Computed values

We ran r²SCAN on an As2STe2(010) slab (Cm, no. 8) (d_slab = 3.9 Å) (remark: doubtful: it includes the strain energy of another functional's geometry) and found that its surface energy is 0.00 J/m².
We ran LDA on the (110) surface of B2 AuMg (Pm-3m) (13.8 Å film) (remark: doubtful: it includes the strain energy of another functional's geometry) and found that its surface energy is 1.05 J/m².
We ran GGA-PBEsol on the (11-20) surface of CdZnO2 (P3m1) (8.4 Å film) and found that its surface energy is 0.75 J/m².
We ran GGA-PBE on a Cd5SSe2Te2(11-20) slab (R3m, no. 160) (d_slab = 8.9 Å) and found that its surface energy is 0.20 J/m².